DFT results

formula & space group & system & theory & remark & result \\
\hline
hexagonal sodium molybdenum telluride NaMo$_3$Te$_3$(31$\bar{4}$0) surface & P6$_3$/m, No. 176 & - & r²SCAN+rVV10 & perhaps lowered by a distortion & surface energy 0.32 J/m² \\
monoclinic Ag$_8$Hg$_3$Ge$_4$RuTe$_8$S$_8$ & C2, No. 5 & - & r²SCAN+rVV10 & - & formation energy -0.13 eV per atom \\
monoclinic CaVSiO$_5$ & P2$_1$/c, No. 14 & - & harmonic phonons (r²SCAN+U, with PBEsol+U's Born charges) & - & lowest optical phonon at Γ (negative if imaginary) by r2SCAN+U 75 cm⁻¹; highest phonon at Γ without the LO shift by r2SCAN+U 1012 cm⁻¹; lowest phonon among the waves that double the cell (negative if imaginary) by r2SCAN+U 50 cm⁻¹; most imaginary phonon (negative, or 0 if there is none) by r2SCAN+U 0 cm⁻¹; top of the phonon spectrum by r2SCAN+U 1024 cm⁻¹; mean phonon frequency by r2SCAN+U 441 cm⁻¹ \\
GeSbTe2Se & Cmc21 & (021) surface & r²SCAN+rVV10 & - & surface energy 0.33 J/m² \\